DFT results

DFT (r2SCAN) gives diamond (Fd-3m) with In_C defects at a concentration of 2.8×10²¹ cm⁻³ (site fraction 1.56%) (neutral dopants arranged periodically, fixed undoped r2SCAN cell, without spin-orbit interaction) (remark: not checked against measurements; the valence band edge is ill-defined) a calculated centroid of the minority-spin In p-derived in-gap level, measured from the valence band maximum of 0.75 eV, a calculated minority-spin In p in-gap band minimum relative to the VBM of 0.30 eV, a calculated minority-spin In p gap-level top, E − E_VBM of 1.06 eV, a fractional occupation of the minority-spin In p level within the gap of 80 % and a share on In of the minority-spin In p level in the gap of 27 %.